First-principles data

With r2SCAN+rVV10, we obtain for polar orthorhombic (Pca21) HfO2 with uncompensated vacancies on 3.12% of the O sites (clamped to the polar phase's (001) plane at 0% biaxial strain, in its own lowest orientation, Hf32O62 cell) (remark: not checked against measurements) a ΔE relative to the polar Pca2_1 film of 0.0 meV per formula unit.